{"formula": "Ir2 La3 Pt1 Zn3", "sg": "P-62m", "xc": "r2SCAN meta-GGA", "lanthanum electric field gradient (EFG) asymmetry parameter": 0.56, "EFG tensor eigenvalue Vzz for Ir [×10²¹ V/m²]": 19.9, "iridium electric field gradient (EFG) asymmetry parameter": 0.00}
{"formula": "Cl8 Co2 Pb1 Rb1", "sg": "R-3", "xc": "r²SCAN+U+rVV10", "rubidium electric field gradient (EFG) asymmetry parameter": 0.00, "magnitude of the Rb quadrupole coupling constant [MHz]": 0.213, "Rb NQR frequency ν_NQR (highest line) [MHz]": 0.106, "lead electric field gradient (EFG) asymmetry parameter": 0.00}
{"formula": "Br6 Ir1 K1 Li1", "sg": "P-31c", "xc": "r²SCAN+rVV10", "iridium electric field gradient (EFG) asymmetry parameter": 0.08, "magnitude of the Ir quadrupole coupling constant [MHz]": 519, "Ir NQR frequency ν_NQR (highest line) [MHz]": 260}
{"formula": "ScPtAlSi", "sg": "Cmc21", "xc": "r2SCAN meta-GGA", "silicon electric field gradient (EFG) asymmetry parameter": 0.32}
{"formula": "NbRuIrPt", "sg": "Pmmm", "xc": "r2SCAN meta-GGA", "niobium electric field gradient (EFG) asymmetry parameter": 0.53, "EFG tensor eigenvalue Vzz for Ru [×10²¹ V/m²]": -2.47}
{"formula": "Co1 Ir2 Mn1 Ta2 Zn2", "sg": "P-4m2", "xc": "r2SCAN meta-GGA", "zinc electric field gradient (EFG) asymmetry parameter": 0.58}
{"formula": "Cr1 Hg1 O6 Po1", "sg": "C2/c", "xc": "r2SCAN meta-GGA", "polonium electric field gradient (EFG) asymmetry parameter": 0.04}
{"formula": "Mn3 Pt1 Te8", "sg": "R-3m", "xc": "r²SCAN+rVV10", "manganese electric field gradient (EFG) asymmetry parameter": 0.15, "EFG tensor eigenvalue Vzz for Pt [×10²¹ V/m²]": 1.13, "platinum electric field gradient (EFG) asymmetry parameter": 0.00}
{"formula": "La2 Pt4 Sc1 Zn3", "sg": "P-4m2", "xc": "r2SCAN meta-GGA", "lanthanum electric field gradient (EFG) asymmetry parameter": 0.08}
{"formula": "Yb2RhOsO6", "sg": "C2/m", "xc": "r2SCAN meta-GGA", "rhodium electric field gradient (EFG) asymmetry parameter": 0.68, "EFG tensor eigenvalue Vzz for Os [×10²¹ V/m²]": 14.2, "osmium electric field gradient (EFG) asymmetry parameter": 0.62, "magnitude of the Os quadrupole coupling constant [MHz]": 295, "Os NQR frequency ν_NQR (highest line) [MHz]": 157}
{"formula": "AgOsOCl4", "sg": "P-1", "xc": "r²SCAN+rVV10", "silver electric field gradient (EFG) asymmetry parameter": 0.25}
{"formula": "Ba2 Ni2 Si1", "sg": "R-3m", "xc": "r²SCAN+rVV10", "barium electric field gradient (EFG) asymmetry parameter": 0.00, "silicon electric field gradient (EFG) asymmetry parameter": 0.00}